Computed values

* F3 Mn2 in P-3m1: r2SCAN+U crystal density 4.13 g/cm^3, signed distance to the hull of all other phases (positive above) 158 meV per atom
* LiMg5NiCrO8 in Immm: r2SCAN+rVV10 formation energy per atom -2.62 eV/atom
* In3 Ni2 Sn1 in Fmm2: DFT (r2SCAN) volume per atom 18.4 A^3/atom
* fluorite-type MgH2: DFT (r2SCAN) total magnetic moment per atom 0.00 μB per atom
* F3 Li4 O2 V1 in C2/m: r2SCAN+U crystal density 3.29 g/cm^3, signed distance to the hull of all other phases (positive above) 33 meV per atom
* LiCaBi in Pnma: DFT-PBE volume per atom 26.4 A^3/atom
* Fe2(NH3)2S3 in Cm: DFT (r2SCAN) volume per atom 15.3 A^3/atom
* Cd1 Lu3 in P6_3/mmc: DFT (r2SCAN) formation energy per atom -0.10 eV/atom